Zn4Se3Te (Cm) was studied in DFT (PBE) (remark: doubtful: it includes the strain energy of another functional's geometry), where its E_form equals -0.60 eV/atom.